| crystal | system | theory | remark | O 1s binding energy shift in the initial-state approximation, relative to the O mean in the pristine film [eV] | initial-state O 1s core-level shift (CLS) from the same atom's binding energy in the pristine structure [eV] |
|---|---|---|---|---|---|
| amorphous indium gallium zinc oxide with an atomic ratio of In:Ga:Zn = 1:1:2 | O atom (bonded to 1 In, 1 Ga and 2 Zn; to 1 In, 1 Ga and 1 Zn without the defect; 3.77 Å from the defect) at interstitial H (charge -1; as a hydroxyl; nearest metals Zn at 2.5 Å, Zn at 2.6 Å, Zn at 2.6 Å, Zn at 2.6 Å and In at 2.7 Å) | DFT-r2SCAN | not checked against measurements; a learned potential made the glass; it may ionize in a larger cell; metals trap two of the electrons, and in HSE06 such forms are almost never as stable as charge +1; includes a lasting rearrangement of the glass; without the cell's charged background, about 0.2 eV higher per unit of positive charge; with the core hole its sign may differ | 0.01 | 0.23 |
| amorphous indium gallium zinc oxide with an atomic ratio of In:Ga:Zn = 4:1:1 | O atom (bonded to 4 In; to 3 In without the defect; 3.32 Å from the defect) at an O vacancy holding one H (charge -1; as H on metal; the missing O was bonded to 4 In; nearest metals In at 1.6 Å, In at 2.0 Å, In at 2.3 Å, In at 2.7 Å and In at 3.8 Å) | DFT-r2SCAN | not checked against measurements; a learned potential made the glass; it may ionize in a larger cell; metals trap two of the electrons, and in HSE06 such forms are almost never as stable as charge +1; without the cell's charged background, about 0.2 eV higher per unit of positive charge; with the core hole its sign may differ | -0.04 | -0.14 |
| amorphous indium gallium zinc oxide with an atomic ratio of In:Ga:Zn = 1:4:1 | O atom (bonded to 2 In and 1 Ga; to 2 In and 2 Ga without the defect; 2.75 Å from the defect) at an O vacancy holding two H (charge 0; as two H on metals; the missing O was bonded to 3 Ga; nearest metals Ga at 2.1 Å, Ga at 2.3 Å, Ga at 2.9 Å, Zn at 3.0 Å and Ga at 3.2 Å) | DFT-r2SCAN | not checked against measurements; a learned potential made the glass; includes a lasting rearrangement of the glass; with the core hole its sign may differ | -0.30 | -0.12 |
| amorphous InGaO_x (In/Ga = 1/5) | O atom (bonded to 3 Ga; 1.75 Å from the defect) at an O vacancy holding two H (charge +2; as one H on metal and a hydroxyl; the missing O was bonded to 3 Ga; nearest metals Ga at 1.9 Å, Ga at 2.2 Å, Ga at 2.3 Å, In at 3.5 Å and Ga at 3.7 Å) | DFT-r2SCAN | not checked against measurements; a learned potential made the glass; without the cell's charged background, about 0.2 eV higher per unit of positive charge; with the core hole its sign may differ | 1.01 | 0.24 |
| amorphous In-Zn oxide (In:Zn = 1:5) | O atom (bonded to 2 In and 2 Zn; 3.23 Å from the defect) at an O vacancy holding one H (charge +1; as H on metal; the missing O was bonded to 1 In and 3 Zn; nearest metals Zn at 2.1 Å, Zn at 2.2 Å, Zn at 2.4 Å, In at 2.4 Å and Zn at 3.1 Å) | DFT-r2SCAN | not checked against measurements; a learned potential made the glass; without the cell's charged background, about 0.2 eV higher per unit of positive charge; with the core hole its sign may differ | 0.80 | 0.67 |
| amorphous indium gallium zinc oxide with an atomic ratio of In:Ga:Zn = 5:1:3 | O atom (bonded to 3 In and 1 Ga; 3.03 Å from the defect) at interstitial H (charge +1; as a hydroxyl; nearest metals In at 2.6 Å, In at 2.6 Å, In at 2.7 Å, In at 2.7 Å and In at 2.8 Å) | DFT-r2SCAN | not checked against measurements; a learned potential made the glass; without the cell's charged background, about 0.2 eV higher per unit of positive charge; with the core hole its sign may differ | -0.07 | -0.02 |
| amorphous In-Zn oxide (In:Zn = 5:1) | O atom (bonded to 1 In and 2 Zn; 2.69 Å from the defect) at interstitial H (charge -1; as H on metal; nearest metals Zn at 1.7 Å, In at 2.2 Å, In at 2.4 Å, Zn at 3.1 Å and In at 3.1 Å) | DFT-r2SCAN | not checked against measurements; a learned potential made the glass; usually not the lowest form at this charge; includes a lasting rearrangement of the glass; without the cell's charged background, about 0.2 eV higher per unit of positive charge; with the core hole its sign may differ | -0.51 | -0.09 |
| amorphous InGaO_x (In/Ga = 1/2) | O atom (bonded to 3 In; 2.92 Å from the defect) at an O vacancy holding one H (charge +1; as H on metal; the missing O was bonded to 3 Ga; nearest metals Ga at 1.7 Å, Ga at 1.9 Å, Ga at 2.2 Å, In at 3.2 Å and Ga at 3.7 Å) | DFT-r2SCAN | not checked against measurements; a learned potential made the glass; includes a lasting rearrangement of the glass; without the cell's charged background, about 0.2 eV higher per unit of positive charge; with the core hole its sign may differ | -0.02 | 0.28 |